DFT results

When a (112) slab of As2Ba4Te (space group I-42d, No. 122) is calculated with r2SCAN, the surface energy per unit area is 0.53 J m⁻².

When a (10-1) slab of AlSiY2 (space group P21/m, No. 11) is calculated with PBEsol, the surface energy per unit area is 0.99 J m⁻².

We ran r2SCAN+rVV10 on a (101) slab of zirconium monogermanide (space group Cmcm, No. 63) and found that its surface energy per unit area is 1.43 J m⁻².

We ran r2SCAN+U on a (103) slab of Cu2MgO4 (space group I41/amd, No. 141) and found that its surface energy per unit area is 1.09 J m⁻².

We ran r2SCAN on a (01-11) slab of As2HfMg (space group P-3m1, No. 164) and found that its surface energy per unit area is 0.94 J m⁻².

We ran r2SCAN on a (001) slab of AlRe5V3W (space group P4mm, No. 99) and found that its surface energy per unit area is 2.76 J m⁻².

When a (011) slab of Cu4Li2Rb6S3Te3 (space group Amm2, No. 38) is calculated with r2SCAN, the surface energy per unit area is 0.19 J m⁻².

When a (001) slab of CsHf6Sb4Si6Te2 (space group I4/mmm, No. 139) is calculated with r2SCAN+rVV10, the surface energy per unit area is 0.33 J m⁻².